Simulation summary

crystal, space group, system, functional, result
Sc2InGaN4, "P2_1/m, monoclinic", -1.6% biaxial strain in the (001) plane, GGA-PBEsol, longest distance from In to its first shell of neighbours 2.304 Å; strain normal to the (001) plane 0.816 %
In2Ga2PSb3, "Amm2, orthorhombic", +0.8% biaxial strain in the (001) plane, GGA-PBEsol, longest distance from In to its first shell of neighbours 2.834 Å; strain normal to the (001) plane -0.821 %
InGaPSb, Pmm2, -2.4% biaxial strain in the (001) plane, GGA-PBE, longest distance from In to its first shell of neighbours 2.787 Å; strain normal to the (001) plane 2.211 %
SrGa2In2, "Imm2, orthorhombic", -1.6% biaxial strain in the (010) plane, GGA-PBE, longest distance from In to its first shell of neighbours 2.921 Å; strain normal to the (010) plane 1.468 %
In2AlN3, "Cmc2_1, orthorhombic", -, GGA-PBE, longest distance from In to its first shell of neighbours 2.214 Å
In7Ga, "Cmmm, orthorhombic", -, GGA-PBE, longest distance from In to its first shell of neighbours 3.427 Å
Sc5InN6, "C2/m, monoclinic", +1.6% biaxial strain in the (001) plane, GGA-PBE, longest distance from In to its first shell of neighbours 2.374 Å; strain normal to the (001) plane -1.036 %
Rh2O3(II)-type In2O3, -, +1% biaxial strain in the (001) plane, r²SCAN, longest distance from In to its first shell of neighbours 2.324 Å; strain normal to the (001) plane -0.875 %
In5GaAs6, "Cm, monoclinic", +3.6% biaxial strain in the (001) plane, r²SCAN, longest distance from In to its first shell of neighbours 2.727 Å; strain normal to the (001) plane -1.919 %
In3Se2S, "Cm, monoclinic", +3% biaxial strain in the (001) plane, PBE+D3(BJ), longest distance from In to its first shell of neighbours 2.803 Å; strain normal to the (001) plane -2.480 %
ScAlIn2N4, "P2/m, monoclinic", -2% biaxial strain in the (001) plane, GGA-PBE, longest distance from In to its first shell of neighbours 2.368 Å; strain normal to the (001) plane 1.082 %
In3AuSn, Cm, -3% uniaxial strain along [010], GGA-PBE, longest distance from In to its first shell of neighbours 3.216 Å; mean transverse strain 1.298 %